crystal & case & theory & integral formation energy per adsorbate at 0.8 nm⁻², BH$_3$(g)/H$_2$(g) references [eV] & integral formation energy per adsorbate at 2.5 nm⁻², BH$_3$(g)/H$_2$(g) references [eV] & integral formation energy per adsorbate at 5.0 nm⁻², BH$_3$(g)/H$_2$(g) references [eV] & integral formation energy per adsorbate at 7.6 nm⁻², BH$_3$(g)/H$_2$(g) references [eV] \\
\hline
B/Ir(100) adlayer system with atomic B & 1.19 nm² cell & rev-vdW-DF2 & -2.45 & -2.45 & -2.44 & -2.32 \\